r2SCAN+rVV10 predicts that ZrNi3 (Pm-3m) (on the lattice of TiNi3) has a polycrystalline Poisson's ratio ν (Hill average) of 0.340, a longitudinal wave speed c_L in a polycrystal of 6.832 km s⁻¹, a transverse sound velocity v_t of the polycrystalline aggregate of 3.366 km s⁻¹ and a θ_D from the mean sound velocity of 500.8 K.